{"formula": "Ba3Ag4Bi4", "sg": "Immm", "xc": "r²SCAN+rVV10", "N(E_F) [per eV per atom]": 0.16}
{"formula": "Ta4AlP", "sg": "P4/mcc", "xc": "DFT (r2SCAN)", "N(E_F) [per eV per atom]": 0.46}
{"formula": "Ca8AuSn2", "sg": "C2/m", "xc": "DFT (r2SCAN)", "N(E_F) [per eV per atom]": 0.40}
{"formula": "Sc2IrAl", "sg": "P4/mmm", "xc": "DFT (r2SCAN)", "N(E_F) [per eV per atom]": 0.51}
{"formula": "CaNi2In", "sg": "Pmma", "xc": "DFT (r2SCAN)", "N(E_F) [per eV per atom]": 0.68}
{"formula": "Sc2NbAlB8", "sg": "P6/mmm", "xc": "DFT (r2SCAN)", "N(E_F) [per eV per atom]": 0.18}
{"formula": "La3Au4Zn4", "sg": "Immm", "xc": "DFT (r2SCAN)", "N(E_F) [per eV per atom]": 0.67}
{"formula": "Sr2Pd6SiB", "sg": "R-3m", "xc": "DFT (r2SCAN)", "N(E_F) [per eV per atom]": 0.37}
{"formula": "IrPdPt", "sg": "C2/m", "xc": "DFT (r2SCAN)", "N(E_F) [per eV per atom]": 1.19}
{"formula": "NdNiAl", "sg": "P-62m", "xc": "DFT (r2SCAN)", "N(E_F) [per eV per atom]": 0.71}
{"formula": "Cs3Rb3AlF8", "sg": "R-3m", "xc": "DFT (r2SCAN)", "N(E_F) [per eV per atom]": 0.10}
{"formula": "MoRh2Zn", "sg": "P4/mmm", "xc": "DFT (r2SCAN)", "N(E_F) [per eV per atom]": 0.55}
{"formula": "Cr3NiN", "sg": "P21/m", "xc": "DFT (r2SCAN)", "N(E_F) [per eV per atom]": 0.56}
{"formula": "Hf4RuRh3", "sg": "P4/mmm", "xc": "DFT (r2SCAN)", "N(E_F) [per eV per atom]": 0.78}
{"formula": "CaYNi2P2", "sg": "P-3m1", "xc": "DFT (r2SCAN)", "N(E_F) [per eV per atom]": 0.27}
{"formula": "HfPd2Bi", "sg": "P4/mmm", "xc": "DFT (r2SCAN)", "N(E_F) [per eV per atom]": 0.34}
{"formula": "Rb3Ce2CdS6", "sg": "C2/m", "xc": "r²SCAN+rVV10", "N(E_F) [per eV per atom]": 0.89}
{"formula": "Nb3SiTe6", "sg": "Pnma", "xc": "r²SCAN+rVV10", "N(E_F) [per eV per atom]": 0.35}
{"formula": "La4Ag2N", "sg": "P21/m", "xc": "DFT (r2SCAN)", "N(E_F) [per eV per atom]": 0.75}
{"formula": "Y6C2Bi3", "sg": "I4/mmm", "xc": "r²SCAN+rVV10", "N(E_F) [per eV per atom]": 0.32}
{"formula": "BaAg2InSn", "sg": "Imm2", "xc": "DFT (r2SCAN)", "N(E_F) [per eV per atom]": 0.45}
{"formula": "TiNbMoAl", "sg": "P4mm", "xc": "DFT (r2SCAN)", "N(E_F) [per eV per atom]": 0.40}
{"formula": "BaCu5ZnP2", "sg": "P4/mmm", "xc": "DFT (r2SCAN)", "N(E_F) [per eV per atom]": 0.21}
{"formula": "ThAg5", "sg": "F-43m", "xc": "DFT (r2SCAN)", "N(E_F) [per eV per atom]": 0.62}